First-principles data

one O2 molecule on free-standing graphene with a divacancy was studied in HSE06-D3(BJ) on r2SCAN+rVV10 geometries (remark: r2SCAN+rVV10 missed its lab check on the few such cases measured; the molecule can also react with the sheet), where its adsorption energy (in its physisorption well, negative if bound) equals -0.081 eV. Within RPBE-D3(0) on r2SCAN+rVV10 geometries, one O2 molecule on free-standing monolayer h-BN with a ten-atom hole (two fused rings) whose 8 rim atoms each carry one H (the relaxed defect's two sides differ, and one is called the upper) (remark: r2SCAN+rVV10 missed its lab check on the few such cases measured; the molecule can also react with the sheet) is found to have an adsorption energy (in its physisorption well on the upper side, negative if bound) of -0.118 eV. atomic N on the Si-terminated C49-TiSi2(021) surface (axes a < c < b, 1.2 N atoms/nm², most stable site) was studied in BEEF-vdW on rescaled rev-vdW-DF2 geometries (remark: the same calculation in rev-vdW-DF2 missed its lab check on pure metals; the real surface would probably be partly covered by its own adatoms), where its adsorption energy (N taken from gaseous NH3 minus 3/2 H2, negative if exothermic) equals -0.31 eV.